Computed values

At the r2SCAN+rVV10 level, the reaction O-Si(SiCl3)Cl2* + N2H4 → O-Si(SiCl3)Cl(NHNH2)* + HCl (co-reactant's ligand exchange; following O-H* + Si2Cl6 → O-Si(SiCl3)Cl2* + HCl; the grafted Si is bonded to one O of the surface; SiCl3 = trichlorosilyl) on α-cristobalite SiO2(101) with 4.9 single silanols per nm² (1.63 nm² cell) (remark: the saddle covers only part of the step) shows a saddle-point distance R(H···Cl) of the bond formed in the reaction of 1.94 angstrom, a saddle-point distance R(Si···N) of the bond formed in the reaction of 1.88 angstrom, a saddle-point distance R(N···H) of the bond broken in the reaction of 1.06 angstrom and a saddle-point distance R(Si···Cl) of the bond broken in the reaction of 2.97 angstrom.
According to r2SCAN+rVV10, the reaction O-H* + (O)2ZrCl2* → (O)3ZrCl* + HCl (later ligand exchange; following O-H* + ZrCl4 → O-ZrCl3* + HCl and then O-H* + O-ZrCl3* → (O)2ZrCl2* + HCl; the grafted Zr is bonded to two O and one OH of the surface) on hydroxyl-terminated α-Al2O3(0001), 15.3 bridging OH per nm² (slab model with a 1.37 nm² lateral cell) (remark: other bonds change too; the saddle covers only part of the step) has a TS distance between the H and Cl atoms that become bonded of 1.32 angstrom, a R(O-H) in the transition-state geometry, bond broken of 1.91 angstrom, a R(Zr-Cl) in the transition-state geometry, bond broken of 2.97 angstrom and a lower bound on ν‡ (imaginary mode, absolute value) of 369 cm^-1.